Simulation summary

- AuSbAs2 [C2/m]: r2SCAN σ_abs/V for a small spherical nanoparticle in water at λ = 400–700 nm 12 μm²/μm³, σ_abs/V for a small spherical nanoparticle in water at λ = 700–1350 nm 4.5 μm²/μm³
- Cs2 O12 Sc1 U3 [#166]: r2SCAN σ_abs/V for a small spherical nanoparticle in water at λ = 400–700 nm 2.0 μm²/μm³, σ_abs/V for a small spherical nanoparticle in water at λ = 700–1350 nm 1.4 μm²/μm³